compound, symmetry, system, functional, mean atomic volume [A^3/atom]
ilmenite cadmium metastannate, No. 148, -2% uniaxial strain along [11-20], PET-OMAD-S+D3(BJ) (machine-learned potential), 12.7
C18H10S4, P-1, at 8 GPa, PET-OMAD-S+D3(BJ) (machine-learned potential), 8.7